DFT results

ordered Sn0.5Si0.5C in P3m1, +3% uniaxial strain along [1-100]; DFT-PBEsol; hole eff. mass (directional harmonic avg.) 0.455 m0; ΔE vs. the undeformed cell 10.62 meV/atom; σ_uniaxial (tensile > 0) 8.648 GPa
HfP2S6 in Fdd2, +1% biaxial strain in the (001) plane, other dimensions held; TPSS; hole eff. mass (directional harmonic avg.) 1.672 m0
NaLiNb2O6 in R3, +1.5% shear strain between [0001] and [11-20]; DFT-PBE; hole eff. mass (directional harmonic avg.) 2.756 m0; ΔE vs. the undeformed cell 0.263 meV/atom; shear stress component 0.476 GPa
CrOBr, sheet, -1.5% biaxial strain in its plane; PBE+U; hole eff. mass (directional harmonic avg.) 0.804 m0; largest local magnetic moment (spin contribution) 2.990 μ_B; ΔE vs. the undeformed cell 5.236 meV/atom; average in-plane stress (tensile positive) -2.655 N/m
ordered Sc0.25Ga0.25Al0.5N in Pm; DFT-PBE; hole eff. mass (directional harmonic avg.) 2.946 m0
InS, sheet, +0.75% uniaxial strain in its plane, at right angles to a shortest lattice vector; DFT (LDA) (remark: doubtful); hole eff. mass (directional harmonic avg.) 3.366 m0
ordered In0.5Al0.5Sb in P3m1, +1% uniaxial strain along [11-20]; DFT-PBEsol; hole eff. mass (directional harmonic avg.) 0.079 m0; ΔE vs. the undeformed cell 0.646 meV/atom; σ_uniaxial (tensile > 0) 0.652 GPa
YScInN3 in P3m1, +3.6% shear strain between [11-20] and [0001]; DFT (LDA) (remark: doubtful); hole eff. mass (directional harmonic avg.) 0.498 m0
ordered Sn0.5Si0.5O2 in F-43m; LDA+U (remark: doubtful); hole eff. mass (directional harmonic avg.) 2.177 m0
SrFBr in P4/nmm, on the lattice of SrFCl; DFT-PBEsol; hole eff. mass (directional harmonic avg.) 0.960 m0
ordered NaCl0.6I0.4 in C2/m, +1% biaxial strain in the (001) plane; DFT-PBE (remark: doubtful); hole eff. mass (directional harmonic avg.) 1.170 m0
AlGa2As3 in Cm; DFT-PBE; hole eff. mass (directional harmonic avg.) 0.092 m0